First-principles data

Formula; Case; Functional; Result
encounter complex of RhCl(PF3) and HBr en route to the oxidative-addition product RhHBrCl(PF3) in the gas phase; triplet spin state; ωB97X-D3(BJ); "length of the Br–H bond that is cleaved in the reaction 1.45 Å; Br-H Mayer bond order (bond broken by the reaction) 0.87; d(Rh–Br) for the bond formed by the reaction 2.73 Å; Mayer bond order of the Rh–Br bond formed in the reaction 0.37; d(Rh–H) for the bond formed by the reaction 2.69 Å; Mayer bond order of the Rh–H bond formed in the reaction 0.00"
the reactant complex of the gas-phase oxidative addition Ir(C2H4)Cp + HBr → IrH(C2H4)CpBr; singlet; ωB97X-D3(BJ); "length of the Br–H bond that is cleaved in the reaction 1.43 Å; Br-H Mayer bond order (bond broken by the reaction) 0.93; d(Ir–Br) for the bond formed by the reaction 2.48 Å; Mayer bond order of the Ir–Br bond formed in the reaction 0.50; d(Ir–H) for the bond formed by the reaction 3.19 Å; Mayer bond order of the Ir–H bond formed in the reaction 0.00"